DFT results

At the DFT-r2SCAN level, the recoil ejection of F from the surface of fluorinated α-Al2O3(0001), with 15.3 bridging F per nm² (kick along the outward normal to the F atom, which has 2 F-Al bonds to the surface and is outermost, 1.37 nm² cell at 0 K) shows a mean length of its F-Al bonds to the surface (before the kick) of 1.80 Å, a q(F) of the kicked atom (Bader partitioning, before recoil) of -0.86 e and a mean partial charge from Bader analysis on the aluminum attached to it before momentum transfer of 2.52 e.